Calculated properties

compound & symmetry & system & functional & remark & result \\
\hline
α-molybdenum monoboride & - & +1% strain applied along the [110] axis & PET-MAD-S 1.6 (machine-learned potential) & - & total energy per atom referenced to zero strain 1.415 meV per atom; uniaxial stress (tension positive) 4.377 GPa \\
rhombohedral Co1 Pd1 & R-3m & -0.75% (10-10) biaxial strain & EAM (force field) & - & total energy per atom referenced to zero strain 1.322 meV per atom; half-trace of the in-plane stress tensor (compression negative) -2.128 GPa \\
trigonal ordered AlSe$_{0.75}$S$_{0.25}$ & P3m1 & +3% (0001) biaxial strain & MACE-MPA-0+D3(BJ) (machine-learned potential) & - & total energy per atom referenced to zero strain 13.56 meV per atom; half-trace of the in-plane stress tensor (compression negative) 2.734 GPa \\
rhombohedral ordered ZnSn$_{0.5}$Ge$_{0.5}$O$_3$ & R3 & -1% strain applied along the [0001] axis & rigid-ion Morse (force field) & - & total energy per atom referenced to zero strain 0.764 meV per atom; uniaxial stress (tension positive) -2.345 GPa \\
triclinic La4 Lu1 O12 Sc3 & P-1 & applied [010]–[100] shear of +3% & r2SCAN & - & total energy per atom referenced to zero strain 3.122 meV per atom; stress in shear 2.436 GPa \\
monoclinic ordered Sn$_{0.5}$Ge$_{0.25}$Si$_{0.25}$ & Cm & uniaxial ε_[100] = +1.6%, ε$_⊥$ = 0 & PET-OMat-S (machine-learned potential) & - & total energy per atom referenced to zero strain 2.118 meV per atom; uniaxial stress (tension positive) 1.461 GPa \\
trigonal C3 Hf1 Ta1 V1 & P-3m1 & -1.6% strain applied along the [0001] axis & PET-OMat-S (machine-learned potential) & - & total energy per atom referenced to zero strain 3.674 meV per atom; uniaxial stress (tension positive) -6.649 GPa \\
hexagonal zinc sulfide (ZnS) & P6$_3$mc & +2% (0001) biaxial strain & Stillinger-Weber (force field) & - & total energy per atom referenced to zero strain 4.453 meV per atom; half-trace of the in-plane stress tensor (compression negative) 1.795 GPa \\
In2GaPAs2 & Cm & +1% uniaxial strain along [001] & PBEsol & - & total energy per atom referenced to zero strain 0.665 meV per atom; uniaxial stress (tension positive) 0.867 GPa \\
tetragonal ordered Hf$_{0.5}$Zr$_{0.5}$O$_2$ & I-4m2 & applied [110]–[001] shear of +4.5% & r2SCAN+D3(BJ)-ATM & - & total energy per atom referenced to zero strain 2.013 meV per atom; stress in shear 1.046 GPa \\
NiAs-type barium oxide & - & +1% (0001) biaxial strain & rigid-ion Morse (force field) & - & total energy per atom referenced to zero strain 1.343 meV per atom; half-trace of the in-plane stress tensor (compression negative) 1.016 GPa \\
hexagonal Ge1 Hf1 Rh1 & P-62m & -2% (0001) biaxial strain & PBEsol & doubtful & total energy per atom referenced to zero strain 9.283 meV per atom \\
trigonal Cd6 S1 Se5 & P3m1 & applied [0001]–[11-20] shear of +3.38% & PBE & - & total energy per atom referenced to zero strain 1.351 meV per atom; stress in shear 0.434 GPa \\
CuAlCl4 & P2/m & -1.2% uniaxial strain along [100] & HSE06 & doubtful: it includes the strain energy of another functional's geometry & total energy per atom referenced to zero strain 2.643 meV per atom \\
Zn2SnSiO6 & R3 & +2.4% biaxial strain in the (0001) plane, other dimensions held & PET-OMAD-S (machine-learned potential) & - & total energy per atom referenced to zero strain 16.32 meV per atom; half-trace of the in-plane stress tensor (compression negative) 10.03 GPa \\
Al3GaS6 & R3 & +2.25% uniaxial strain along [0001] & WC & - & total energy per atom referenced to zero strain 4.018 meV per atom; uniaxial stress (tension positive) 3.254 GPa \\
monoclinic Al1 Mo3 W2 & Pm & +1% (100) biaxial strain & EAM (force field) & - & total energy per atom referenced to zero strain 3.887 meV per atom; half-trace of the in-plane stress tensor (compression negative) 3.846 GPa \\
cubic Cs1 I6 Rb1 Te1 & F-43m & uniaxial ε_[001] = +4.5%, ε$_⊥$ = 0 & PBEsol & - & total energy per atom referenced to zero strain 4.113 meV per atom; uniaxial stress (tension positive) 0.656 GPa \\
trigonal ordered Sn$_{0.375}$Si$_{0.125}$Ge$_{0.5}$ & P3m1 & -1.5% biaxial (11-20) strain at constant perpendicular cell length & GFN1-xTB (tight binding) & - & total energy per atom referenced to zero strain 4.943 meV per atom; half-trace of the in-plane stress tensor (compression negative) -2.069 GPa \\
Mn2CoO3 & Immm & -2.4% biaxial strain in the (001) plane, other dimensions held & MACE-MPA-0 (machine-learned potential) & - & total energy per atom referenced to zero strain 15.02 meV per atom; half-trace of the in-plane stress tensor (compression negative) -9.234 GPa \\
Ge2Sb2Te5 & Cm & +1.2% biaxial strain in the (100) plane & PET-OMAD-S (machine-learned potential) & - & total energy per atom referenced to zero strain 2.428 meV per atom; half-trace of the in-plane stress tensor (compression negative) 1.067 GPa \\
orthorhombic C1 N2 Ta3 & Amm2 & +2.4% strain applied along the [100] axis & PET-OMat-S (machine-learned potential) & - & total energy per atom referenced to zero strain 11.58 meV per atom; uniaxial stress (tension positive) 12.91 GPa \\
rhombohedral As2 Pb1 Si1 & R3m & -0.75% (0001) biaxial strain & PBE+D3(BJ) & - & total energy per atom referenced to zero strain 0.338 meV per atom; half-trace of the in-plane stress tensor (compression negative) -0.025 GPa \\
hexagonal Co6 Ge6 Ti1 & P6/mmm & -1% (11-20) biaxial strain & MACE-MPA-0 (machine-learned potential) & - & total energy per atom referenced to zero strain 3.038 meV per atom; half-trace of the in-plane stress tensor (compression negative) -3.780 GPa \\